DFT results

[r2SCAN on r2SCAN+rVV10 geometries] vacuum-separated ZrO₂ (101) slab containing 8 cation planes and constructed from the nonpolar orthorhombic structure (space group Pbcn), indices for (a, b, c) = (5.0, 5.6, 5.2) Å, 3 H₂O(ads) per 41 Å² on each side (remark: not checked against measurements; the Pbcn crystal isn't quite a minimum): total energy referenced to the bulk monoclinic (P21/c) crystal and isolated H₂O molecules at T = 0 K = 73.9 meV per cation
[one-shot HSE06 on r2SCAN+rVV10 orbitals and geometries] freestanding (111)-oriented monoclinic Hf₀.₅Zr₀.₅O₂ (P21/c) thin film with a thickness of 5 cation layers, Hf and Zr on alternating planes, each surface covered with 5 H₂O per 49 Å² cell (remark: not checked against measurements): total energy referenced to the bulk monoclinic (P21/c) crystal and isolated H₂O molecules at T = 0 K = -87.3 meV per cation
[LDA on r2SCAN+rVV10 geometries] substrate-free HfO₂ film 8 cation layers thick, cut parallel to the (112) plane of the tetragonal P42/nmc crystal, indices for (a, b, c) = (3.6, 3.6, 5.2) Å, 3 H₂O(ads) per 36 Å² on each side (remark: not checked against measurements; it may have no barrier to the lower form; only metastable): total energy referenced to the bulk monoclinic (P21/c) crystal and isolated H₂O molecules at T = 0 K = -0.1 meV per cation